DFT results

Compound; Symmetry; System; Functional; Remark; Theoretical energy band gap [eV]; lab value
GaBAl2N4; P3m1; -; PBE0@PBE; -; 5.35; -
B1 NaI; -; -; GW (G0W0@LDA); -; 5.50; band gap = 5.8 eV
chalcopyrite ZnSiAs2; -; -; HSE06@PBE; -; 1.77; band gap = 1.74 eV
PrLuAgZn; P4mm; at the lattice parameters of PrScAgZn; WC; -; 0.00; -
HfO2; P42/nmc; biaxially strained by -2.4% in the (001) plane; DFT-PBEsol; -; 4.51; unstrained HfO2 (monoclinic, P21/c): band gap = 5.7 eV
ZnHgSSe; P3m1; -; GW (G0W0@PBE); -; 0.80; -
ordered Hf0.25Zr0.75S2; I-42m; -; DFT-r2SCAN; -; 1.29; -
TiNbAlC; P-6m2; uniaxial strain ε = +2% along [0001]; DFT-PBE; -; 0.00; -
PbHg5S6; Pm; -; HSE03; -; 0.76; -
In7P6As; Imm2; uniaxial strain ε = -1.5% along [001]; DFT (LDA); doubtful: the gap is so narrow that the bands may be crossed or inverted; 0.02; -
gamma-InSe; R3m; -0.5% biaxial strain in the (0001) plane; PBE0@PBE; -; 1.24; unstrained InSe (rhombohedral, R3m): band gap = 1.32 eV (indirect)
InAl2; I4/mmm; at 4 GPa; DFT-PBE; -; 0.00; -
Hf2TiSe6; P-3m1; +2.4% biaxial strain in the (11-20) plane; PBE+D3(BJ); -; 0.00; -
PbLaScO4; I4mm; -; DFT-PBEsol; -; 2.04; -
antifluorite Rb2S; -; pressure: 2 GPa; GW (G0W0@PBE); -; 3.86; -
YNbO4; Cmmm; -; PBE0@PBE; -; 4.97; YNbO4 (C2/c): optical gap = 4.3 eV (luminescence excitation spectrum)